Computed values

Q: What does r2SCAN give for La6TlIn3 [Pmm2, no. 25]?
A: The avg. distance from Tl to its 9 NNs is 3.379 Å.